Simulation summary

Calculations on AgCa₃Mg₂ (space group P4/mmm) with LAK yield a volume per atom of 29.8 Å³ per atom.

Calculations on Ca₂PdPt₃ (space group R-3m) with TM yield a volume per atom of 18.5 Å³ per atom.